Calculations on t-ZrO2:Be (P42/nmc) with 3.12% Be on the cation sublattice and 1.56% charge-compensating V_O on the O sublattice (in-plane lattice fixed to the polar phase's (001) plane at +2% biaxial strain, most stable orientation of this phase, one Zr31BeO63 special quasirandom structure) with r2SCAN+rVV10 (remark: not checked against measurements; the tetragonal cell is distorted, and is tetragonal only on average) yield a direction-averaged optical permittivity of 4.85.

With rev-vdW-DF2, we obtain for MoF6* + Si* → MoF5* + SiF* on Si-terminated Mo5Si3(110) (remark: this method missed its lab check; the saddle is only one stage's, and another may be higher; DFT didn't follow the whole path) an E_act vs. separately adsorbed reactants of 0.52 eV.

With r2SCAN, we obtain for an extra In atom in organosilicate glass (SiCOH) with two methyl groups to three Si (charge +1, Fermi level at mid-gap, mean over cells' lowest sites) (remark: not checked against measurements; the glass is a bond-switching model) an E_sol vs. bulk In of 0.83 eV and a solution energy relative to a free In atom of -1.56 eV.

With PBEsol, we obtain for the CsCl-type RhAl(110) / C11b WSi2(110) junction (listed from the bottom up, matched at 11:8 surface cells, strained by up to 2.1%, each crystal's close-packed rows turned from the last one's by 13°) (remark: the same calculation in r2SCAN missed its lab check; an idealized interface) a work of adhesion of WSi2 on RhAl of 3.17 J m-2.